Within HSE06, Nb substituting for Hf in BaHfS3 (space group Cmmm) (1 in 6) (remark: doubtful: it includes the strain energy of another functional's geometry) is found to have a substitution energy of 2.34 eV. A neutral hafnium vacancy in SnVHf₂S₈ (space group P2/m) (36-atom supercell) was studied in PBEsol+DMFT, where its largest lasting moment of a d shell in the paramagnet equals 0.053 μB and its largest instantaneous moment of a d shell equals 1.719 μB. LaCaSe₂ (space group I4₁/amd) was studied in HISS, where its computed band gap equals 0.00 eV. Within PBEsol, Pb₂LiNaS₃ (space group Cm) (remark: doubtful: the cell and its end members may not have kept one structure) is found to have an energy of mixing from Na2Pb2S3 and Li2Pb2S3 in the C2/m structure of 19.36 meV/atom. A neutral nitrogen vacancy in ordered Ta₀.₅Nb₀.₅N (space group P6̄2m) (36-atom supercell) was studied in r2SCAN, where its mean outward shift of the defect site's first shell of neighbours equals 0.012 Å and its largest shift of a host atom equals 0.034 Å. Within r2SCAN, a (101̄0) slab of CaSr₂O₃ (space group P3̄m1) (film thickness 6.1 Å) is found to have a computed band gap of 1.56 eV. A (101) slab of AlRh₅ (space group P4/mmm) (film thickness 10.6 Å) was studied in HSE06, where its work function equals 4.58 eV. Within rVV10, CoSeBr (space group C2/m) (remark: doubtful: it relaxed to a cell whose proportions differ from the given one's by over 8%) is found to have a shear modulus (Hill average) of 19.54 GPa, a Young's modulus (Hill average) of 50.15 GPa and a Poisson's ratio (Hill average) of 0.284.